Simulation summary

[r²SCAN] Mn substituting for Mo at the coincidence interface of tetragonal MoSi2(110) with Ta-terminated WC-type TaN(0001), substituting on the most compressed Mo site, one solute atom per 0.71 nm², matched at 4:9 surface cells, rotated by 0.1°, TaN strained by 2.8% and 2.5% (remark: not checked against measurements; an idealized interface, with no sites tried inside the TaN): impurity segregation energy with respect to a substitutional lattice site in bulk MoSi2 (negative if bound) = 0.00 eV
[r²SCAN] Ta substituting for Si at the coincidence interface of tetragonal MoSi2(110) with Ti-terminated TiN(111), substituting on the most compressed Si site, one solute atom per 0.71 nm², matched at 4:9 surface cells, rotated by 0.1°, TiN strained by 0.9% and 0.6% (remark: not checked against measurements; an idealized interface, with no sites tried inside the TiN): impurity segregation energy with respect to a substitutional lattice site in bulk MoSi2 (negative if bound) = -0.03 eV
[GGA-PBEsol] Mn substituting for Si at the (114)[1-10] symmetric tilt grain boundary in C11b MoSi2, one solute atom per 0.81 nm² (remark: not checked against measurements): E_seg at the most stable segregation site, relative to a substitutional site in bulk MoSi2 (negative if bound) = -2.28 eV
[GGA-PBEsol] Co in place of Si at the CSL interface of tetragonal MoSi2(110) with β-Si3N4(0001), 1 solute per 0.53 nm², 3:1 surface unit cell match, twist angle 29.9°, Si3N4 strain 3.1% and 2.8% (remark: not checked against measurements; an idealized interface, with no sites tried inside the Si3N4): E_seg at the most stable segregation site, relative to a substitutional site in bulk MoSi2 (negative if bound) = -1.28 eV
[r²SCAN] B substituting for Si at the coincidence interface of tetragonal MoSi2(110) with bcc Ta(110), substituting on the most open Si site, one solute atom per 1.06 nm², matched at 3:7 surface cells, rotated by 24.7°, Ta strained by 1.4% and -3.1% (remark: not checked against measurements; an idealized interface, with no sites tried inside the Ta): impurity segregation energy with respect to a substitutional lattice site in bulk MoSi2 (negative if bound) = -0.10 eV